Computed values

Task: estimate the rVV10 result for AuAlF5 [P4/n] (remark: doubtful: differences from other cells or methods may come from unequal k-meshes, smearings or other settings).
Answer: density of states within about 0.4 eV of the Fermi energy 0.239 states/eV per atom

Q: What does HSE06 give for triclinic ZrTiSi₄ [P1̄, #2] (shear strain of +1.5% between the [100] and [010] directions)?
A: The density of states within about 0.4 eV of the Fermi energy is 0.209 states/eV per atom.

Q: What does r2SCAN give for tetragonal Pd₆NiAu [P4/mmm, #123] (AFM stacking of FM (001) layers)?
A: The density of states within about 0.4 eV of the Fermi energy is 1.166 states/eV per atom, the maximum local spin moment is 1.085 Bohr magnetons and the relative energy E_rel (FM-initialized state taken as zero) is 13.26 meV per Ni atom.

Task: estimate the PBEsol result for Tl-2212 (Ba₂CaCu₂Tl₂O₈) (under uniaxial strain of +2.4% in the [100] direction, other dimensions fixed).
Answer: density of states within about 0.4 eV of the Fermi energy 0.153 states/eV per atom, E_strain 3.645 meV/atom and uniaxial stress σ (positive in tension) 3.768 GPa

Task: estimate the HSE06 result for tetragonal LaMnSiN [P4/nmm, #129] (in the ferromagnetic phase).
Answer: density of states within about 0.4 eV of the Fermi energy 0.328 states/eV per atom, near-E_F spin polarization -17.05 % and maximum local spin moment 3.087 Bohr magnetons

Task: estimate the rSCAN result for CrPd2 [Fmmm].
Answer: density of states within about 0.4 eV of the Fermi energy 0.813 states/eV per atom and maximum local spin moment 3.281 Bohr magnetons

Task: estimate the LDA (VWN) result for tetragonal Ni₆CoSi₇ [P4/mmm, #123] (lattice fixed to that of Ru₆CoSi₇).
Answer: density of states within about 0.4 eV of the Fermi energy 0.485 states/eV per atom

Q: What does r2SCAN give for Y4GeBiSe2 [Imma] (-3% biaxial strain in the (001) plane, other dimensions held)?
A: The density of states within about 0.4 eV of the Fermi energy is 0.256 states/eV per atom, the E_strain is 31.00 meV/atom and the average in-plane normal stress (+ tensile, − compressive) is -6.744 GPa.

Q: What does BLYP give for tetragonal MnAuLi [I4mm, #107] (↑↑ spin arrangement)?
A: The density of states within about 0.4 eV of the Fermi energy is 0.414 states/eV per atom, the near-E_F spin polarization is -35.10 % and the maximum local spin moment is 3.817 Bohr magnetons.

Task: estimate the vdW-DF2 result for r-TiAl₂ (+1% (001) biaxial strain).
Answer: density of states within about 0.4 eV of the Fermi energy 0.466 states/eV per atom

Q: What does PBEsol give for hexagonal Laves phase Mn₂Co₃Ge [P6₃/mmc, #194]?
A: The density of states within about 0.4 eV of the Fermi energy is 1.166 states/eV per atom, the near-E_F spin polarization is -35.20 %, the arithmetic mean of the Voigt and Reuss shear moduli is 56.86 GPa, the E_VRH is 152.9 GPa, the elastic stiffness constant C11 is 254.4 GPa and the elastic stiffness constant C12 is 141.4 GPa.

Task: estimate the PBEsol result for trigonal Sn₃Si₅C₆Ge₂ [P3m1, #156] (+0.8% (0001) biaxial strain).
Answer: density of states within about 0.4 eV of the Fermi energy 0.135 states/eV per atom